| Crystal | Space group | Case | Theory | Remark | Spin density integrated over the atom's Voronoi cell [electrons] |
|---|---|---|---|---|---|
| monoclinic HfO₂ | P2₁/c, No. 14 | silicon on the hafnium site adjacent to calcium on the hafnium site, charge -1, spin 1/2, about C1 symmetry, nucleus: Hf with 7 O at 2.02 to 2.33 Å, 3.54 Å from the atom with the most spin | r2SCAN on HSE06 geometries | this charge is never the stable one | -0.001 |